Computed values

Q: What does HISS give for Sn on Si's site next to a vacancy of O in alpha-quartz SiO2 (P3221) (net spin 0 μB at charge 0 and 1 μB at charge -1) (remark: this method missed its lab check)?
A: The acceptor ionization energy (0/1-) is 7.31 eV and the (0/1-) defect level below the bottom of the conduction band is 1.67 eV.

Q: What does r2SCAN on r2SCAN+rVV10 geometries give for a freestanding (001)-oriented monoclinic HfO2 (P21/c) thin film with a thickness of 6 cation layers (2×1 cell, bare, doped with 2 N for O and 1 O vacancy per 53 Å² cell, dopants in the second cation layer) (remark: the same calculation in r2SCAN+rVV10 missed its lab check)?
A: The segregation energy E_seg relative to the slab center (negative = favorable) is -0.01 eV per N.

Task: estimate the HSE06 on r2SCAN geometries result for an O atom (bonded to 2 In and 1 Ga; 2.60 Å from the defect) at interstitial H (charge -1; as a hydroxyl; nearest metals In at 2.6 Å, Zn at 2.7 Å, In at 2.7 Å, Ga at 3.0 Å and Ga at 3.1 Å) in amorphous InGaZnO4 of low density (4.75 g/cm³) (remark: such values missed their lab check; a learned potential made the glass; metals trap two of the electrons, and in HSE06 such forms are almost never as stable as charge +1).
Answer: electric quadrupole coupling constant C_Q of the O-17 nucleus 5.92 MHz

Q: What does r2SCAN+rVV10 give for Si(110), H-capped at every top Si atom, with Br in place of 9.6 H per nm² (1.25 nm² cell) (remark: a rebuilt layer, which a real surface needn't reach; from a provisional projection)?
A: The mean ICOHP of the intact Si–Si back bonds before modification, for surface Si bonded to 1 Br of the added atoms is -5.56 eV and the avg. ICOHP (Si–Si back bonds, intact), after modification, surface Si bound to 1 added Br is -5.48 eV.